Calculated properties

(010)-oriented GaSiAs surface (space group Pmn21) by DFT-r2SCAN -> specific surface energy 0.72 J/m^2
(01-12)-oriented LiYO2 surface (space group R-3m) by DFT-r2SCAN (remark: perhaps lowered by a distortion) -> specific surface energy 0.92 J/m^2
(110)-oriented Sc(SH)S surface (space group I41md) by DFT-r2SCAN -> specific surface energy 0.42 J/m^2
(010)-oriented LiCuSnS3 surface (space group Cc) by DFT-r2SCAN -> specific surface energy 0.44 J/m^2
(11-20)-oriented ZnScAlO4 surface (space group R3m) by DFT-r2SCAN -> specific surface energy 1.33 J/m^2
(001)-oriented Nb8O surface (space group Fmmm) by DFT-r2SCAN -> specific surface energy 2.25 J/m^2
(001)-oriented NaLi3TiTeSe3 surface (space group P212121) by r2SCAN+rVV10 -> specific surface energy 0.39 J/m^2
(11-20)-oriented ordered Hf0.5Zr0.5Se1.5S0.5 surface (space group P3m1) by DFT-r2SCAN -> specific surface energy 0.72 J/m^2